[r²SCAN] Ca1 Co2 Cu2 Mg1 [Imm2, orthorhombic]: volume per atom = 15.1 Å³ per atom